First-principles data

We ran SevenNet-l3i5+D3(BJ) (machine-learned potential) on a Ba_Rb center in CsRbAuP (space group #11) (1 in 8) and found that its ΔE_sub is -0.7 eV.